Calculated properties

According to PBEsol, Ga1 Rh1 V6 [Pm-3] has a lowest ω_opt(Γ) (< 0 if imaginary) of 147.9 cm⁻¹.
At the PBEsol level, Sr2Ca2Sb2Te [I4/mmm] shows a lowest ω_opt(Γ) (< 0 if imaginary) of -45.38 cm⁻¹.